PBEsol gives Li(i) in gallium(III) nitride (GaN) (in the most stable geometry along its diffusion pathway) (remark: not checked against measurements) a lowest principal elastic dipole moment at charge +1 and EF = Ev (positive sign: defect expands the lattice) of 4.0 eV, an intermediate principal double-force moment of the defect (elastic dipole, positive = expansive), charge +1, Fermi level at the top of the valence band of 7.5 eV and a P1 in the +1 charge state for EF = Ev (elastic dipole principal values ordered P1 ≥ P2 ≥ P3, positive for dilatation of the crystal) of 7.5 eV.

HSE06 predicts that the (V(N) + H(i)) complex in aluminium nitride (AlN) (lowest-energy configuration for each charge state) (remark: not checked against measurements) has a lowest principal elastic dipole moment at charge -1 and EF = Ev (positive sign: defect expands the lattice) of -0.8 eV, an intermediate principal double-force moment of the defect (elastic dipole, positive = expansive), charge -1, Fermi level at the top of the valence band of 3.8 eV and a P1 in the -1 charge state for EF = Ev (elastic dipole principal values ordered P1 ≥ P2 ≥ P3, positive for dilatation of the crystal) of 8.1 eV.

HSE06 predicts that the (C(Si) + V(Si)) complex in elemental silicon (Si) (in the most stable geometry along its diffusion pathway) (remark: a rival form or path lies close; the same calculation in r2SCAN missed its lab check) has a lowest principal elastic dipole moment at charge -1 and EF = Ev (positive sign: defect expands the lattice) of -36.2 eV, an intermediate principal double-force moment of the defect (elastic dipole, positive = expansive), charge -1, Fermi level at the top of the valence band of -18.9 eV and a P1 in the -1 charge state for EF = Ev (elastic dipole principal values ordered P1 ≥ P2 ≥ P3, positive for dilatation of the crystal) of -4.7 eV.

HSE06 gives the (C(O) + F(O)) complex in polar orthorhombic hafnium dioxide (Pca2_1) (lowest-energy configuration for each charge state) (remark: not checked against measurements) a lowest principal elastic dipole moment at charge +1 and EF = Ev (positive sign: defect expands the lattice) of 4.0 eV, an intermediate principal double-force moment of the defect (elastic dipole, positive = expansive), charge +1, Fermi level at the top of the valence band of 10.9 eV and a P1 in the +1 charge state for EF = Ev (elastic dipole principal values ordered P1 ≥ P2 ≥ P3, positive for dilatation of the crystal) of 15.9 eV.

HSE06 gives Hf(Al) in alpha-aluminium oxide (R-3c) (lowest-energy configuration for each charge state) (remark: not checked against measurements) a lowest principal elastic dipole moment at charge -1 and EF = Ev (positive sign: defect expands the lattice) of 14.9 eV, an intermediate principal double-force moment of the defect (elastic dipole, positive = expansive), charge -1, Fermi level at the top of the valence band of 34.3 eV and a P1 in the -1 charge state for EF = Ev (elastic dipole principal values ordered P1 ≥ P2 ≥ P3, positive for dilatation of the crystal) of 34.3 eV.

r2SCAN gives Ag(Ga) in β-gallia (C2/m) (lowest-energy configuration for each charge state) (remark: the supercell may bias an open shell's anisotropy; not checked against measurements) a lowest principal elastic dipole moment at charge +1 and EF = Ev (positive sign: defect expands the lattice) of 2.8 eV, an intermediate principal double-force moment of the defect (elastic dipole, positive = expansive), charge +1, Fermi level at the top of the valence band of 5.4 eV and a P1 in the +1 charge state for EF = Ev (elastic dipole principal values ordered P1 ≥ P2 ≥ P3, positive for dilatation of the crystal) of 9.9 eV.

r2SCAN predicts that Os on Si's site in β-Si3N4 (P63/m) (in its lowest form at each charge) (remark: not checked against measurements) has a lowest eigenvalue of the elastic dipole tensor in charge state 0 (positive for lattice expansion) of 4.2 eV, a median of the three elastic dipole tensor eigenvalues for the defect with charge 0 (positive when the crystal tends to expand) of 14.4 eV and a largest eigenvalue of the defect force-dipole tensor at charge 0 (positive when the defect expands the lattice) of 15.5 eV.

r2SCAN predicts that the (Sn(Si) + V(Si)) complex in 4H-carborundum (in the most stable geometry along its diffusion pathway) (remark: a rival form or path lies close; the supercell may bias an open shell's anisotropy; not checked against measurements) has a lowest principal elastic dipole moment at charge -2 and EF = Ev (positive sign: defect expands the lattice) of 13.7 eV, an intermediate principal double-force moment of the defect (elastic dipole, positive = expansive), charge -2, Fermi level at the top of the valence band of 14.6 eV and a P1 in the -2 charge state for EF = Ev (elastic dipole principal values ordered P1 ≥ P2 ≥ P3, positive for dilatation of the crystal) of 27.2 eV.